| Compound | Symmetry | Case | Functional | Result | experiment |
|---|---|---|---|---|---|
| MgIr2 | P63/mmc | (10-10) surface | DFT (PBEsol) | work function 4.3 eV | - |
| pilsenite (Bi$_{4}$Te$_{3}$) | - | - | r²SCAN+rVV10, with independent particles | extinction coefficient k of the film at 248 nm 1.85; film refractive index at 248 nm 0.70 | - |
| Ti$_{4}$LaBa$_{2}$NaO$_{12}$ | I4/mmm | - | r2SCAN meta-GGA | density ρ 5.58 g/cm3; ΔE vs. competing phases 24 meV/atom; cohesion energy 6.44 eV atom⁻¹ | - |
| orthoenstatite-type magnesium metagermanate | - | - | r2SCAN meta-GGA | density ρ 4.27 g/cm3; ΔE vs. competing phases 6 meV/atom; cohesion energy 5.17 eV atom⁻¹ | MgGeO3 (ilmenite, R-3): density = 4.97 g/cm³ |
| Ba3Al3P5 | R-3c | - | r²SCAN+rVV10 | K$_{0}$ 45 GPa | - |
| SbSiTe3 | R-3, rhombohedral | temperature: 600, bands: hse06, doping: 19 | r²SCAN's bands fitted to HSE06's (with spin-orbit coupling) | HSE06+SOC band gap of the bands used (negative for band overlap) 0.66 eV | - |
| Bi$_{3}$O$_{2}$S$_{3}$ | I4/mmm | - | r²SCAN+rVV10 with the gap of HSE06, with independent particles | extinction coefficient k of the film at 248 nm 2.00; film refractive index at 248 nm 2.93 | - |
| SnK$_{4}$Se$_{4}$ | Pnma | - | r²SCAN, of the electrons alone, at long wavelengths | double refraction 0.016; refractive index 1.947 | - |